First-principles data

monoclinic Rb7Ba2Ni (C2/m, monoclinic) by DFT-r2SCAN → net magnetic moment 0.04 μB/atom
monoclinic MoO3 (Pm, monoclinic) by r2SCAN+U+rVV10 → net magnetic moment 0.00 μB/atom
tetragonal Zr5AlSn2 (I4/mcm, tetragonal) by DFT-r2SCAN (remark: the magnetic order is undecided) → net magnetic moment 0.06 μB/atom
cubic ZrMnRu2 (Fm-3m, cubic) by DFT-r2SCAN → net magnetic moment 0.00 μB/atom
tetragonal LaCuOS (P4/nmm, tetragonal) by r2SCANh → net magnetic moment 0.00 μB/atom
trigonal Fe3Co2Ga (P-3m1, trigonal) by DFT-r2SCAN → net magnetic moment 1.84 μB/atom
hexagonal Cs2TeO3 (P63cm, hexagonal) by r2SCANh → net magnetic moment 0.00 μB/atom
hexagonal Ti8Ni9Ge2 (P-6m2, hexagonal) by DFT-r2SCAN → net magnetic moment 0.00 μB/atom
monoclinic Rb2C2O4(CO3) (P21, monoclinic) by DFT-r2SCAN → net magnetic moment 0.00 μB/atom
NaVF6 (R-3) by r2SCAN+rVV10 → net magnetic moment 0.00 μB/atom
rhombohedral Cs5I4Cl (R-3m, rhombohedral) by DFT-PBE → net magnetic moment 0.00 μB/atom
ScCo2Sn (Fm-3m) by DFT-PBE → net magnetic moment 0.26 μB/atom; vs measured: saturation moment per atom 0.255 μB (at 4.2 or 5 K)
tetragonal Zr2Cr3Si3H (P4/nmm, tetragonal) by DFT-r2SCAN → net magnetic moment 0.00 μB/atom
monoclinic KSmZrO4 (Pc, monoclinic) by r2SCAN+rVV10 (remark: 4f moments left out) → net magnetic moment 0.00 μB/atom
NbMn2 Laves phase by DFT-r2SCAN → net magnetic moment 0.00 μB/atom
tetragonal K2NiPdF6 (P4/m, tetragonal) by r2SCAN+U → net magnetic moment 0.00 μB/atom
hexagonal CaAuGe (P-6m2, hexagonal) by DFT-r2SCAN → net magnetic moment 0.00 μB/atom
trigonal Be3SeS2 (P3m1, trigonal) by DFT-r2SCAN → net magnetic moment 0.00 μB/atom
orthorhombic NiTcO2(OH)2 (Fdd2, orthorhombic) by DFT-r2SCAN → net magnetic moment 0.00 μB/atom
tetragonal Fe2TiO4 (I41/a, tetragonal) by r2SCAN+U → net magnetic moment 1.14 μB/atom; vs measured: Fe2TiO4 (spinel, Fd-3m): saturation moment per atom 0.0514 μB
SCl8 (P1) by rev-vdW-DF2 → net magnetic moment 0.00 μB/atom
cubic Ni8Os6Be15 (Fm-3m, cubic) by DFT-r2SCAN → net magnetic moment 0.00 μB/atom
orthorhombic CsTaTe3 (C2221, orthorhombic) by DFT-r2SCAN → net magnetic moment 0.00 μB/atom
cubic Li2AuTl (Fm-3m, cubic) by DFT-PBE → net magnetic moment 0.00 μB/atom